Calculated properties

crystal, symmetry, system, method, theoretical bandgap [eV], expt.
potassium gold telluride KAuTe, F-43m, -, mBEEF, 0.00, -
V2H, C222, on the lattice of Ta2H, LDA, 0.00, "unstrained VH0.5 (alloy): band gap = 0 eV (a metal, no gap)"
Ag1 H1 S1, Aem2, -1.5% biaxial strain in the (100) plane, HSE06+D3, 3.01, -
ZnAlBO4, I-4, +0.8% biaxial strain in the (001) plane, HSE06, 6.00, -
layered hexagonal MgMoN2, -, "-4.5% biaxial strain in the (10-10) plane, other dimensions held", AK13, 0.92, -
As3 In4 P1, Pm, -, HSE06, 0.65, -
TaB, Cmcm, -, optB88-vdW, 0.00, "band gap = 0 eV (a metal, no gap)"
BeCd3Se4, R3m, -, PBEsol, 0.78, -
TaRuAgNi intermetallic, Pmmm, -, r²SCAN, 0.00, -
Hg1 Se4 Te1 Zn4, Imm2, -, HSE06, 1.38, -
ZrSn3S7Se, P3m1, -, HSE06, 1.42, -
scandium aluminum germanide Sc3Al4Ge2, P-62m, -, r²SCAN, 0.00, -